{"compound": "trigonal Hf2ZrNbS8", "space_group": "#156", "system": "+0.8% uniaxial strain along [1-100]", "method": "r2SCAN+D3(BJ)", "mean transverse strain ε_trans [%]": -0.142}
{"compound": "hexagonal Sc3CoIn", "space_group": "#194", "system": "-1.6% uniaxial strain along [1-100]", "method": "r2SCAN", "mean transverse strain ε_trans [%]": 0.484}